{"formula": "bare (001) surface of the monoclinic polymorph of HfO2", "case": "ordered monolayer of the sulfonic acid C6H6O3S (R-SO3H → RSO3* + H*, R = phenyl, H* on a surface anion), 3.79 molecules per nm², 2 per cell", "xc": "rev-vdW-DF2", "remark": "this kind of calculation missed its lab check; such tilts were far too large", "mean tilt of the tails from the surface normal [degrees]": 41}
{"formula": "bare rutile GeO2(110)", "case": "ordered monolayer of the sulfonic acid C10H5F17O3S (R-SO3H → RSO3* + H*, R = 1H,1H,2H,2H-perfluorodecyl, H* on a surface anion), 3.74 molecules per nm², 2 per cell", "xc": "rev-vdW-DF2", "remark": "this kind of calculation missed its lab check; sensitive to the slab's thickness; such tilts were far too large", "mean tilt of the tails from the surface normal [degrees]": 17}
{"formula": "uncovered (110) surface of TiO2 with the rutile structure", "case": "ordered monolayer of the phosphonic acid C4H11O3P (R-PO(OH)2 → RPO3H* + H*, R = butyl, H* on a surface anion), 3.49 molecules per nm², 2 per cell", "xc": "rev-vdW-DF2", "remark": "this kind of calculation missed its lab check; sensitive to the slab's thickness; such tilts were far too large; protons moved, so the layer isn't quite the equation's product", "mean tilt of the tails from the surface normal [degrees]": 57}
{"formula": "bare Rh(111)", "case": "ordered monolayer of the carboxylic acid C9H18O2 (R-COOH → RCOO* + ½ H2, R = octyl), 4.6 molecules per nm², 2 per cell", "xc": "rev-vdW-DF2", "remark": "this kind of calculation missed its lab check; such tilts were far too large", "mean tilt of the tails from the surface normal [degrees]": 39.5}
{"formula": "bare tetragonal SrTiO3(001), TiO2-ended", "case": "ordered monolayer of the sulfonic acid C8H18O3S (R-SO3H → RSO3* + H*, R = octyl, H* on a surface anion), 4.95 molecules per nm², 3 per cell", "xc": "rev-vdW-DF2", "remark": "this kind of calculation missed its lab check; such tilts were far too large", "mean tilt of the tails from the surface normal [degrees]": 29.3}
{"formula": "bare RuAl(110)", "case": "ordered monolayer of the thiol C12H26S (R-SH → RS* + ½ H2, R = dodecyl), 5.32 molecules per nm², 2 per cell", "xc": "rev-vdW-DF2", "remark": "this kind of calculation missed its lab check; r2SCAN+rVV10's magnetism here may be an artefact; such tilts were far too large", "mean tilt of the tails from the surface normal [degrees]": 27}